Calculated properties

| Compound | Space group | System | Theory | Remark | Result | observed |
|---|---|---|---|---|---|---|
| Cs3H2F | Fmmm | - | HSE | - | cell length a 4.431 Å; lattice parameter c 18.78 Å; calculated density 3.781 g/cm^3; average nearest-neighbor distance ⟨dNN⟩ 3.083 Å | - |
| LaSiNbO6 | P-31c | - | SevenNet-l3i5 (machine-learned potential) | - | bulk modulus B0 152 GPa | - |
| ScAuP2Se6 | P-31c | - | r²SCAN+D3(BJ) | - | ΔHf -0.54 eV per atom | - |
| Sb3S4 | R-3m | - | r²SCAN+D3(BJ) | - | calculated bandgap 0.00 eV | - |
| MgCu2SiSSe3 | Cm | ordering with Cm symmetry, 50% of pairs unlike | GGA-PBEsol | - | average volume per atom 20.7 Å³/atom | - |
| GdMnTiSn2 | I-4m2 | - | GGA-PBEsol | not the ground state; doubtful | magnetic moment 1.69 Bohr magnetons per atom | - |
| Hf3NbO8 | Cmmm | -2% uniaxial strain parallel to [001] | r²SCAN | doubtful: a missing or small moment may come from starting with too little spin, or none | near-Fermi-level density of states (DOS, window half-width ≈ 0.4 eV) 0.407 states/eV per atom | - |
| Mo2ReS4Se2 | Cm | pressurized to 1 GPa | r²SCAN+D3(BJ) | - | longest Mo–X distance (X = first-shell neighbor) 2.526 Å; volume change -2.421 % | - |
| Na2HgSnSSe3 | Cm | - | HSE | - | calculated Eg (direct) 1.653 eV | - |
| orthorhombic mercury oxide | - | +0.75% uniaxial strain parallel to [100] | r²SCAN+D3(BJ) | - | longest O–X distance (X = first-shell neighbor) 2.064 Å; avg. transverse strain εT -0.347 % | - |
| orthorhombic yttrium chromite | - | - | vdW-DF | not the ground state | reciprocal of the direction-averaged inverse hole effective mass 2.470 m0; largest on-site spin moment 2.738 μ_B | ordered moment = 3 μB (orthorhombic perovskite, for Cr, neutron diffraction) |
| SrCu | I4/mmm | - | HSE | - | calculated bandgap 0.00 eV | - |
| NbMoC2 | P-6 | - | HSE | doubtful: it includes the strain energy of another functional's geometry | ΔHf -0.18 eV per atom | - |
| Mg3Y2Lu2Co2 | C2/m | C2/m order with 75% unlike pairs | HISS | doubtful: it includes the strain energy of another functional's geometry | total energy with respect to the P2/m-ordered phase -5.502 meV per atom | - |
| InSbTe3 | P3m1 | - | r²SCAN+SOC | doubtful: it includes the strain energy of another functional's geometry | ΔHf -0.25 eV per atom | - |
| SrCrO2 | P4/mmm | -1% equibiaxial strain in (100) | optPBE-vdW | - | magnetic moment 0.00 Bohr magnetons per atom | - |
| SnVMoS6 | P3m1 | at 1 GPa | HSE | - | calculated bandgap 0.00 eV | - |
| CuNi2AuIn2 | Cmmm | +3% uniaxial strain parallel to [001] | r²SCAN | - | cell length a 5.263 Å; b-axis length 8.761 Å; lattice parameter c 4.513 Å; calculated density 9.696 g/cm^3; average nearest-neighbor distance ⟨dNN⟩ 2.598 Å; smallest first-neighbour distance of gold 2.555 Å | - |
| cyclohexaselenium (selenium) | - | pressurized to 4.5 GPa | HSE06+D3 | doubtful: two programs disagree under rev-vdW-DF2 | calculated bandgap 1.85 eV | Se (rhombohedral (Se6 rings), R-3) at ambient pressure: band gap = 1.9 eV |
| NbCoCu4 | F-43m | +1.5% biaxial strain in the (001) plane | HSE | - | average volume per atom 12.6 Å³/atom | - |
| TaRh5 | Cmmm | - | DFT-LDA | - | calculated bandgap 0.00 eV | - |
| FeCuGa2 | P4/mmm | -2.4% uniaxial strain parallel to [001] | PBEsol+DMFT | - | largest local d moment surviving at long times in the paramagnet 1.012 μ_B; maximum equal-time d-shell moment 1.905 μ_B; ratio of the quasiparticle effective mass to the band mass 2.541 | - |
| KZn4As3 | P4/mmm | - | GGA-PBEsol | - | ΔHf -0.25 eV per atom | - |
| Ti2SnPtS8 | P3m1 | -1.6% equibiaxial strain in (0001) | r²SCAN+rVV10 | - | average volume per atom 19.9 Å³/atom | - |
| Co2Pt2PdNi | P4mm | - | MACE-MPA-0 (machine-learned potential) | - | average volume per atom 13.4 Å³/atom | - |
| Nb2Mn | I4/mmm | - | HSE | - | θD^el 451.3 K | - |
| K2AcBiS4 | P2/m | lattice parameters set to K2AcBiSe4 values | GGA-PBEsol | - | CBM effective mass 0.35 m0 | - |
| Y8CoAg2 | C2/m | +0.75% uniaxial strain parallel to [001] | MACE-MPA-0 (machine-learned potential) | - | E_strained − E_unstrained 0.235 meV per atom; uniaxial normal stress (compression negative) 0.369 GPa | - |
| PbCd2ZnSe4 | Cm | +1.6% equibiaxial strain in (010) | SCAN+rVV10 | - | calculated Eg (direct) 1.245 eV | - |
| La2AgAuO4 | P-1 | +1% uniaxial strain parallel to [010] | GGA-PBEsol | - | E_strained − E_unstrained 0.435 meV per atom; uniaxial normal stress (compression negative) 0.835 GPa | - |
| LaSO | Cmce | -3.6% biaxial strain in the (010) plane, other dimensions held | GGA-PBEsol | doubtful | reciprocal of the direction-averaged inverse hole effective mass 1.007 m0 | - |
| IrPdNi5 | Imm2 | - | PET-OMat-S (machine-learned potential) | - | average volume per atom 12.1 Å³/atom | - |